Calculated properties

Q: What does r2SCAN give for BaMg₂Au₂ in I4/mmm, no. 139?
A: The intrinsic resistivity at 300 K is 15 μΩ·cm.